Simulation summary

DFT-PBEsol gives the band of the Si-B stretch of BH2 bonded to two Si (the lower in wavenumber of 2 such; one mode per cell) at the reacting site after the step BH3(g) + H* → BH2* + H2(g) (at a surface Si atom) on H-covered Si(001)-2×1 (2.4 nm² cell) (remark: not checked against measurements; other bonds also changed, which the equation doesn't show; the product may have lower forms) an infrared intensity (per cell, field normal to the surface) of 1.3 km/mol.
DFT-PBEsol predicts that the band of the antisymmetric deformation of CH3 bonded to Si (6 modes per cell) at the reacting site before the step O-SiMe3* + AlMe2(OiPr) → O-AlMe(OiPr)* + SiMe4 (earlier: SiMe3(NMe2) binds at O-H and loses NMe2 as HNMe2) on α-cristobalite SiO₂(101) surface with 4.9 single silanol groups per nm² (cell area 1.6 nm²) (remark: not checked against measurements) has an infrared intensity (per cell, field normal to the surface) of 11 km/mol.
DFT-PBEsol gives the band of the wag of SiH2 bonded to N and O (one mode per cell) at the reacting site before the step O-SiH2(NHtBu)* + H2O → O-SiH2(OH)* + tBuNH2 (earlier: SiH2(NHtBu)2 binds at O-H and loses NHtBu as tBuNH2) on amorphous InGaZnO4 with 6.9 OH per nm² (1.2 nm² cell) (remark: not checked against measurements; one small patch, and a learned potential made the glass) an infrared intensity (per cell, field normal to the surface) of 0.5 km/mol.
DFT-PBEsol predicts that the band of the rock of NH2 bonded to two Si (one mode per cell) at the reacting site after the step N-MoCl4* + NH3 → N-MoCl3(NH2)* + HCl (earlier: MoCl5 binds at N-H and loses Cl as HCl; one surface proton had also moved) on β-Si3N4(0001) with 6.0 NH2 and 6.0 NH per nm² (1.5 nm² cell) (remark: not checked against measurements; the product may have lower forms) has an infrared intensity (per cell, field normal to the surface) of 4.2 km/mol.
rev-vdW-DF2 gives the band of the bend of OH bonded to two Al (the higher in wavenumber of 2 such; 5 modes per cell) at the reacting site before the step O-H* + Ru(EtCp)2 → O-Ru(EtCp)* + EtCpH on α-Al₂O₃(0001) (hydroxylated, bridging OH: 15.3 nm⁻²) (cell area 1.4 nm²) (remark: not checked against measurements) an infrared intensity (per cell, field normal to the surface) of 50 km/mol.
DFT-PBEsol gives the band of the rock of CH2 bonded to C and three Mo (one mode per cell) at the reacting site after the step Et* → CH2=CH2* + H* (earlier: Et is adsorbed alone) on uncovered (110) face of molybdenum (cell area 1.1 nm²) (remark: not checked against measurements; the product may have lower forms) an infrared intensity (per cell, field normal to the surface) of 0.2 km/mol.
DFT-PBEsol predicts that the band of the symmetric Ir-N stretch of N bonded to two C and two Ir (mixed with the motion of the slab's own bonds; one mode per cell) at the reacting site before the step NMe2* + H* → HNMe2 (earlier: HNMe2 dissociates at a bond to H) on uncovered (111) face of iridium (cell area 1.0 nm²) (remark: not checked against measurements) has an infrared intensity (per cell, field normal to the surface) of 0.9 km/mol.
DFT-PBEsol predicts that the band of the antisymmetric deformation of CH3 bonded to N (the lower in wavenumber of 2 such; one mode per cell) at the reacting site after the step Ti(NMe2)4 → Ti(NMe2)3* + NMe2* on Ru(0001) with a (2×2) O adlayer at quarter-monolayer coverage in hcp hollows (cell area 1.0 nm²) (remark: not checked against measurements; the product may have lower forms) has an infrared intensity (per cell, field normal to the surface) of 0.0 km/mol.
r2SCAN+rVV10 gives the band of the antisymmetric C-H stretch of CH3 bonded to Al (2 modes per cell) at the reacting site after the step AlMe3 → AlMe2* + Me* on bare Rh(111) (1.0 nm² cell) (remark: not checked against measurements; the product may have lower forms) an infrared intensity (per cell, field normal to the surface) of 0.6 km/mol.
r2SCAN+rVV10 predicts that the band of the antisymmetric C-H stretch of CH3 bonded to Si (6 modes per cell) at the reacting site after the step O-H* + SiMe3(NMe2) → O-SiMe3* + HNMe2 on amorphous HfO2 with 6.7 OH per nm² (1.2 nm² cell) (remark: not checked against measurements; one small patch, and a learned potential made the glass; the product may have lower forms) has an infrared intensity (per cell, field normal to the surface) of 30 km/mol.
HSE06-D3(BJ) predicts that the band of the Hf-Cl stretch of Cl bonded to Hf (2 modes per cell) at the reacting site after the step O-H* + HfCl4 → O-HfCl3* + HCl on (101̄0) face of AlN whose topmost Al atoms each carry one OH and whose topmost N atoms each carry one H (cell area 0.9 nm²) (remark: not checked against measurements; this method's intensities are noisy here, and weak ones by twofold or more; the product may have lower forms; less sure, as it couples to atoms that were held) has an infrared intensity (per cell, field normal to the surface) of 31 km/mol.